Computed values

crystal & space group & case & theory & result \\
\hline
AlBN2 & R3m & +2% biaxial strain in the (0001) plane, other dimensions held & TPSS & hole mass (harmonic mean over directions) 0.616 m_e; energy relative to the unstrained cell 11.41 meV/atom; mean in-plane stress, positive in tension 10.87 GPa \\
orthorhombic Sn2GeSiO8 & Cmm2 & - & DFT-PBEsol & electron effective mass 0.23 m_e \\